Computed values

| Crystal | Case | Functional | Remark | IR intensity per cell with the field normal to the surface [km/mol] |
|---|---|---|---|---|
| α-cristobalite SiO2(101) with a single-silanol density of 4.9 nm⁻² | band of the antisymmetric C-H stretch of CH3 bonded to Si (6 modes per cell) at the reacting site before the step O-SiMe3* + AlMe3 → O-AlMe2* + SiMe4 (earlier: SiMe3(NMe2) binds at O-H and loses NMe2 as HNMe2), lateral cell size 1.6 nm² | r2SCAN+rVV10 | not checked against measurements | 17 |